Calculations on Y3NiLiCuAl3 in No. 190 ((0001) biaxial strain, ε = +1.6%) with AM05 yield a calculated VBM–CBM gap of 0.0 eV.
With PET-OMat-S (machine-learned potential), we obtain for InAl4P4As in No. 160 an elastic stiffness coefficient c44 of 36.35 GPa, a Poisson's ratio from the Hill-averaged bulk and shear moduli of 0.265, an empirically estimated Vickers hardness of 6.221 GPa, an isotropic aggregate V_P of 6.422 km/s, a polycrystalline transverse sound velocity of 3.632 km/s and a θ_D^el of 426.5 K.